First-principles data

Q: What does transition-state theory on HSE06-D3(BJ)//r²SCAN+rVV10 give for bis(ethylcyclopentadienyl)ruthenium adsorbed on a full inhibitor layer of (dimethylamino)trimethylsilane (bound by SiMe3(NMe2) + H* → SiC3H9* + C2H7N; 2.5 per nm²) on amorphous Si$_{2}$N$_{2}$O surface terminated with 1.7 NH$_{2}$, 3.4 OH and 3.4 NH groups per nm² (surface cell area 1.18 nm², p = 10 Pa) (remark: not checked against measurements; one patch of a glass that a learned potential made; the slab has a lower form; with estimated vibrations)?
A: The base-10 logarithm of the equilibrium fractional coverage of the intact adsorbate at 250 °C, without reactions is -8.4.

Task: estimate the transition-state theory on rev-vdW-DF2//r²SCAN+rVV10 result for the reaction GaCl3 → GaCl2* + Cl* at a full inhibitor layer of aniline (bound by aniline → C6H6N* + ½ H2; 4.5 per nm²) on bare TiN(100) (1.78 nm² cell, gas at 10 Pa) (remark: not checked against measurements; from a constrained structure, not a true saddle; its electronic state is in doubt; other bonds change too; the product can fall back, so it assumes a further step that takes 1 s; the top may be a constrained point on the way into the layer; with estimated vibrations).
Answer: log10 of the site-normalised net rate (s⁻¹) at 150 °C, parallel reactions not considered -11.9, log10 of the site-normalised net rate (s⁻¹) at 250 °C, parallel reactions not considered -12.0 and log10 of the site-normalised net rate (s⁻¹) at 350 °C, parallel reactions not considered -12.1

Q: What does r²SCAN+rVV10 give for the reaction [C2H3O2]* + MoO2Cl2 → Cl* + [C2H3O2]MoO2Cl* at a full inhibitor layer of acetic acid (bound by AcOH → C2H3O2* + ½ H2; 7.2 per nm²) on clean Pt(111) surface (A = 1.67 nm² per cell)?
A: The Bader charge of the reacting Pt atom at the transition state is 0.03 e, the Bader charge of the reacting O atom at the transition state is -1.17 e, the Bader charge of the reacting Mo atom at the transition state is 2.50 e and the Bader charge of the reacting Cl atom at the transition state is -0.49 e.

Task: estimate the r²SCAN+rVV10 result for the reaction MoOCl4 → MoOCl3* + Cl* on amine-functionalized monoclinic HfO$_{2}$(001) bearing 3.8 bridging NH$_{2}$ and 3.8 bridging OH groups per square nanometer (A = 1.06 nm² per cell) (remark: not checked against measurements; the slab has a lower form).
Answer: reaction energy from the separated reactants to the adsorbed products -1.74 eV

Q: What does optB88-vdW//r²SCAN+rVV10 give for the reaction Mo(NtBu)2(NMe2)* + H2 → MoH(NtBu)(NHtBu)(NMe2)* on amorphous MoO3 with 4.1 OH per nm² (a model of molybdenum's native oxide), carrying the product of O-H* + Mo(NtBu)2(NMe2)2 → O-Mo(NtBu)2(NMe2)* + HNMe2 (A = 1.46 nm² per cell) (remark: not checked against measurements; from a constrained structure, not a true saddle; one patch of a glass that a learned potential made)?
A: The activation barrier relative to the adsorbed state is 1.31 eV and the saddle-point energy relative to the isolated reactants is 1.17 eV.

Task: estimate the transition-state theory on optB88-vdW//r²SCAN+rVV10 result for H2 adsorbed on a full inhibitor layer of butanoic acid (bound by nPrCOOH + OH* → C4H7O2* + H2O; 3.4 per nm²) on amorphous SiO2 with 4.1 OH per nm² (1.45 nm² cell, gas at 10 Pa) (remark: r2SCAN+rVV10 missed its lab check on layers' densities and losses; one patch of a glass that a learned potential made; the slab has a lower form).
Answer: base-10 logarithm of the equilibrium fractional coverage of the intact adsorbate at 250 °C, without reactions -6.8

Q: What does transition-state theory on rev-vdW-DF2//r²SCAN+rVV10 (no better than guessing on published processes) give for the initial uptake of bis(ethylcyclopentadienyl)ruthenium with no inhibitor on bare NiSi(010), in the setting Pnma, whose b is the shortest axis versus methylated amorphous SiO2 (a model of SiOCH), with 2.8 Si-CH3 and 1.4 OH per nm² (gas-phase precursor at a pressure of 10 Pa) (remark: this method missed its lab check on sticking probabilities; first steps on ideal surfaces, not a film's selectivity; one patch of a glass that a learned potential made; the limits are for a further step that takes 1 s or no time; the slab has a lower form; the slab may have a lower form; this approach missed its lab check on selectivity; uptake on NiSi(010) may be too high; uptake on SiOCH may be too high)?
A: The lower bound of log10 of the NiSi(010)-to-SiOCH uptake-rate ratio at 150 °C is 19.1 and the upper limit of the base-10 logarithm of the uptake rate on NiSi(010) relative to SiOCH at 150 °C is 22.0.

Task: estimate the transition-state theory on r²SCAN+rVV10 result for bis(ethylcyclopentadienyl)ruthenium adsorbed on clean Cu(110) surface (A = 1.08 nm² per cell) (remark: crowded by its periodic images).
Answer: Arrhenius activation energy E$_{a}$,des for desorption of the intact molecule, T = 250 °C 1.26 eV, base-10 logarithm of the Arrhenius A factor for non-dissociative desorption in s⁻¹ at 250 °C 17.1, log10 of the molecular desorption rate constant in s⁻¹ at 150 °C 2.1, log10 of the molecular desorption rate constant in s⁻¹ at 250 °C 5.0, log10 of the molecular desorption rate constant in s⁻¹ at 350 °C 6.9 and log10 of the molecular desorption rate constant in s⁻¹ at 450 °C 8.3